Computed values

| compound | system | theory | remark | result |
|---|---|---|---|---|
| amorphous SiO$_{2}$ surface bearing 4.1 OH groups per nm² | tricarbonyl(trimethylenemethane)ruthenium adsorbed on a full inhibitor layer of octylphosphonic acid (bound by OctPO3H2 + OH* → PC8H18O3* + H2O; 4.1 per nm²), less one molecule per cell,, 1.45 nm² cell, gas at 10 Pa | transition-state theory on HSE06-D3(BJ)//r2SCAN+rVV10 | not checked against measurements; one patch of a glass that a learned potential made; the reference layer relaxed to a lower form; the slab has a lower form; with estimated vibrations | log10 θ$_{eq}$ of the intact molecule at 250 °C, neglecting reactions -9.3 |
| clean amorphous HfO$_{2}$ | reaction Ru(EtCp)2 → Ru(EtCp)* + EtCp* (Ru(EtCp)2 = bis(ethylcyclopentadienyl)ruthenium), 1.19 nm² cell | HSE06-D3(BJ)//r2SCAN+rVV10 | r2SCAN+rVV10 missed its lab check on barriers; a lower path may exist; one patch of a glass that a learned potential made | E$_{TS}$ relative to the separated reactants 0.84 eV |
| bare TiN(100) | reaction [C8H17S]* + Ru(EtCp)2 → EtCp* + [C8H17S]Ru(EtCp) (Ru(EtCp)2 = bis(ethylcyclopentadienyl)ruthenium) at a full inhibitor layer of 1-octanethiol (bound by OctSH → C8H17S* + ½ H2; 5.6 per nm²), 1.78 nm² cell, gas at 10 Pa | transition-state theory on optB88-vdW//r2SCAN+rVV10 | not checked against measurements; from a constrained structure, not a true saddle; its electronic state is in doubt; the final products' energy is unknown; with estimated vibrations | log10 of the net turnover frequency in s⁻¹ at 150 °C, neglecting competing reactions -152.3; log10 of the net turnover frequency in s⁻¹ at 250 °C, neglecting competing reactions -123.4; log10 of the net turnover frequency in s⁻¹ at 350 °C, neglecting competing reactions -103.7 |
| bare W(110) surface | reaction [C4H9S]* + WCl5 → Cl* + [C4H9S]WCl4 at a full inhibitor layer of butanethiol (bound by BuSH → C4H9S* + ½ H2; 6.1 per nm²), 1.48 nm² cell, gas at 10 Pa | transition-state theory on rev-vdW-DF2//r2SCAN+rVV10 | not checked against measurements; a higher saddle may lie on the way; an inhibitor lifts off the surface, over an unknown barrier; from a constrained structure, not a true saddle; includes a rearrangement of the surface; the adsorbed precursor is ionized, so this holds only at about one per cell; the top may be a constrained point on the way into the layer; with estimated vibrations | k$_{B}$ T² d ln k/dT for the reaction from the adsorbed state at 400 °C 2.74 eV; log10 of the first-order rate constant for reaction of the adsorbed species, in s⁻¹, at 400 °C -7.9 |
| bare Cu(111) surface | (1-ethyl-1,4-cyclohexadiene)(ethylbenzene)ruthenium adsorbed on a full inhibitor layer of aniline (bound by aniline → C6H6N* + ½ H2; 5.4 per nm²), 1.48 nm² cell | r2SCAN+rVV10 | not checked against measurements | energy of molecular adsorption, with negative values meaning bound -0.68 eV |
| Ru(0001), with a quarter layer of O in hcp hollows (2×2) | tetrakis(tert-butoxo)hafnium adsorbed, 1.76 nm² cell | transition-state theory on r2SCAN+rVV10 | not checked against measurements; includes a rearrangement of the surface | Arrhenius activation energy E$_{a}$,des for desorption of the intact molecule, T = 250 °C 2.26 eV; log₁₀ of the Arrhenius prefactor for desorption of the intact molecule, in s⁻¹, at 250 °C 23.9; log10(k$_{des}$/s⁻¹) for molecular desorption at 150 °C -3.1; log10(k$_{des}$/s⁻¹) for molecular desorption at 250 °C 2.1; log10(k$_{des}$/s⁻¹) for molecular desorption at 350 °C 5.6; log10(k$_{des}$/s⁻¹) for molecular desorption at 450 °C 8.1 |